DFT (PBEsol) gives spinel In2O4Zn [Fd-3m, No. 227] (-1% uniaxial strain along [110]) a CBM effective mass of 0.18 m₀.

DFT (PBEsol) gives NbO4P [Cmmm, No. 65] a formation energy from the elements of -2.11 eV atom⁻¹.

DFT (LDA) predicts that LaAgOTe [P3m1] has a formation energy from the elements of -1.62 eV atom⁻¹.

DFT (r2SCAN) gives AgAuSn2 [P-3m1, No. 164] (on the lattice of AgCuSn2) a DOS near E_F (about ±0.2 eV) of 0.323 states/eV per atom and a mean Fermi velocity ⟨v_F⟩ of 11.40 10⁵ m/s.